| formula | space group | theory | result |
|---|---|---|---|
| CsRbCaBr2Cl2 | #63 | r²SCAN | calculated minimum direct energy gap 5.25 eV |
| KCaBi | #129 | r2SCAN+rVV10 | shear modulus μ 10 GPa; Young's modulus of elasticity 25 GPa |
| Ta2B | #140 | GGA-PBE | compression modulus 250 GPa |
| α-MgH2 | - | an optimally tuned hybrid | calculated band gap E_g 6.31 eV |